First-principles data

AgCl8Ga2 (C2/m, No. 12) by r2SCAN+rVV10 → E_form -1.16 eV atom⁻¹